r2SCAN meta-GGA run on Al7P3As3Sb [Imm2, #44], neutral vacancy on the arsenic sublattice (V_As) (site 3 of 3), 28-atom supercell finished: computed gap between filled and empty levels = 0.000 eV
HSE06+D3(BJ) run on ZrHfS3Te [P2/m, #10], niobium dopant on a hafnium site (Nb_Hf) (4-fold site), 1 in every 4 substituted finished: computed gap between filled and empty levels = 0.000 eV
r2SCAN meta-GGA run on Nb3Al2C [P4132], Sc substituting for Nb, 1 in 12 finished: computed gap between filled and empty levels = 0.000 eV
HSE06+D3(BJ) run on CrAgO3F [C2/m, #12], nitrogen dopant on an oxygen site (N_O) (1-fold site), 8.33% N-doped finished: computed gap between filled and empty levels = 1.450 eV, net spin moment of the cell = 1 μB, largest spin moment on one atom = 0.513 μB
HSE06 hybrid DFT run on ordered In0.4Ga0.6N [I-4m2, #119], neutral gallium interstitial (Ga_i), 50-atom supercell finished: computed gap between filled and empty levels = 0.000 eV
r2SCAN+D3(BJ) run on Ga8RhSe7 [C2/m], close pair finished: computed gap between filled and empty levels = 0.000 eV
DFT (PBEsol) run on PtRb2Te2 [C2/m, #12], iron dopant on a platinum site (Fe_Pt), 1 in every 7 substituted finished: computed gap between filled and empty levels = 0.309 eV
r2SCAN meta-GGA run on In7P2As2Sb3 [P1, #1], selenium dopant on an antimony site (Se_Sb) (site 1 of 3), 1 in every 6 substituted finished: computed gap between filled and empty levels = 0.000 eV
MS-B86bl run on hexagonal WSi2 finished: computed gap between filled and empty levels = 0.074 eV
BEEF-vdW run on stannite-type SnHgCu2Se4, rhenium dopant on a copper site (Re_Cu), 1 in every 8 substituted finished: computed gap between filled and empty levels = 0.000 eV
PBE0 run on NiMg2Br6 [C2/m, #12] finished: computed gap between filled and empty levels = 4.357 eV, largest spin moment on one atom = 1.657 μB
HSE06 hybrid DFT run on In7N2PAs4 [Imm2] finished: computed gap between filled and empty levels = 0.047 eV
HSE06 hybrid DFT run on GaBiO3 [Pmc2_1, #26], germanium dopant on a bismuth site (Ge_Bi), 1 in every 6 substituted finished: computed gap between filled and empty levels = 1.327 eV, net spin moment of the cell = 1 μB, largest spin moment on one atom = 0.184 μB
MS0 run on Hg3CdSTe3 [Pmm2, #25], silver dopant on a cadmium site (Ag_Cd), 1 in every 4 substituted finished: computed gap between filled and empty levels = 0.000 eV
DFT (PBEsol) run on Ga5InP4As2 [Pm, #6], neutral vacancy on the gallium sublattice (V_Ga) (site 3 of 5), 24-atom supercell finished: computed gap between filled and empty levels = 0.000 eV
revTPSS run on ordered Si0.5Sn0.5 [Imm2, #44], neutral vacancy on the silicon sublattice (V_Si) (site 1 of 5), 30-atom supercell finished: computed gap between filled and empty levels = 0.000 eV